Computed values

Ta4V5 (P-3m1, No. 164)
functional: DFT-r2SCAN
bulk elastic modulus: 194 GPa

MgZn6Te7 (R3m, No. 160), +2.25% isotropic strain within the (11-20) plane
functional: PET-OMat-S (machine-learned potential)
average volume per atom: 31.2 Å³ per atom

K4WO5 (I4)
functional: DFT-r2SCAN
elastic tensor component C33: 44.07 GPa
elastic tensor component C44: 21.32 GPa
ν_VRH: 0.302
vL (polycrystal): 3.518 km/s
S-wave velocity of the polycrystalline material: 1.873 km/s
Debye characteristic temperature from elastic data: 239.8 K

MnAl (P4/mmm, No. 123), uniaxially strained by +3% along [110]
functional: PET-OMat-S (machine-learned potential)
E_strain: 5.527 meV/atom
uniaxial tensile stress (negative in compression): 4.645 GPa

CaAg2GeS4 (I-42m, No. 121), uniaxially strained by -1.5% along [001]
functional: MN12-SX
theoretical band-gap energy: 1.12 eV

CdHg3Se4 (R3m, No. 160)
functional: LAK
average volume per atom: 31.2 Å³ per atom

MnH2 (Fm-3m)
functional: PBEsol+SOC
magnetic moment per atom: 0.81 μB/atom

TiSn2PtSe8 (P2/m, No. 10)
functional: PET-OMat-S+D3(BJ) (machine-learned potential)
remark: doubtful: it relaxed to a cell whose proportions differ from the given one's by over 8%
heat of formation: -0.52 eV/atom

B-Ta2O5 (C2/c), -4.5% uniaxial strain along [100]
functional: LAK
effective mass of electrons: 1.38 mₑ

half-Heusler ErNiBi (F-43m)
functional: N12
theoretical band-gap energy: 0.00 eV

Sb2S2Se (R-3m, No. 166)
functional: optB88-vdW
remark: doubtful: it includes the strain energy of another functional's geometry
heat of formation: -0.30 eV/atom

HfZrSi2C4 (P3m1), +1.5% biaxial strain in the (0001) plane
functional: DFT-HSE06
E_onset (α = 10 μm⁻¹): 1.671 eV
optical reflectance for 589 nm light: 35.61 %
n at 589 nm: 3.353
optical constant k at λ = 589 nm: 1.371
n at 193 nm: 2.733
optical constant k at λ = 193 nm: 2.140

C16H8Br2P2O2 (P21/c)
functional: rVV10
remark: doubtful: the cells may differ in a second way, such as a distortion that only some of them made, so their differences needn't come from the stated change
direction-averaged hole mass mh (harmonic mean): 0.896 mₑ
G_Hill: 7.53 GPa
Hill Young's modulus EH: 19.50 GPa

YN2 (Fm-3m, No. 225)
functional: DFT-PBEsol
remark: doubtful
heat of formation: 0.23 eV/atom

AuSi (P6_3/mmc, No. 194)
functional: r2SCAN+SOC
D(E) averaged from about 0.2 eV below to about 0.2 eV above EF: 0.367 states/eV per atom
Fermi-surface average of vF: 8.529 10⁵ m/s

PdFe2CoNi (P4mm, No. 99)
functional: DFT-HSE06
remark: doubtful: it includes the strain energy of another functional's geometry
heat of formation: -0.25 eV/atom

LiNi2 (Fd-3m, No. 227)
functional: SevenNet-0 (machine-learned potential)
heat of formation: -0.04 eV/atom

Zr4GaSiC2 (P-6m2, No. 187)
functional: DFT-r2SCAN
heat of formation: -0.87 eV/atom

NbO (Pm-3m), -0.75% uniaxial strain along [111]
functional: rMGGAC
D(E) averaged from about 0.2 eV below to about 0.2 eV above EF: 0.339 states/eV per atom

NaSrHfNbO6 (F-43m)
functional: DFT-r2SCAN
theoretical band-gap energy: 2.99 eV

RbCd4P2As (R-3m)
functional: DFT-PBEsol
heat of formation: -0.20 eV/atom

Y2Fe2In (Cmmm, No. 65)
functional: DFT-HSE06
heat of formation: 0.33 eV/atom

Ge4SeTe3 (Cm)
functional: DFT-PBEsol
theoretical smallest direct gap: 0.296 eV

MgCdHg2Se4 (I-42m, No. 121), +3% isotropic strain within the (110) plane
functional: DFT-HSE06
(110) out-of-plane strain: -2.593 %

UAu2 (Cmmm), +2% biaxial strain in the (001) plane
functional: DFT-r2SCAN
magnetic moment per atom: 0.00 μB/atom

monoclinic Nb12WO33
functional: DFT-PBEsol
average volume per atom: 13.8 Å³ per atom

LiMgBi (Cmcm, No. 63)
functional: r2SCAN+rVV10
average volume per atom: 25.2 Å³ per atom

Pd3InSn2Sb6 (R-3, No. 148)
functional: DFT-r2SCAN
average volume per atom: 24.8 Å³ per atom

Sr2Al2Te5 (P-3m1, No. 164), in the Ca2Al2Te5 lattice
functional: rev-vdW-DF2
remark: doubtful: the gap is so narrow that the bands may be inverted
direction-averaged hole mass mh (harmonic mean): 0.439 mₑ

C2Cl4N3P (Cmcm), at 6 GPa
functional: HSE06+D3(BJ)
theoretical smallest direct gap: 4.473 eV

WZn12 (Im-3, No. 204)
functional: PET-OMat-S (machine-learned potential)
vL (polycrystal): 3.515 km/s
S-wave velocity of the polycrystalline material: 1.228 km/s
Debye characteristic temperature from elastic data: 165.4 K

CoNiAg2 (P-6m2)
functional: AM05
magnetic moment per atom: 0.50 μB/atom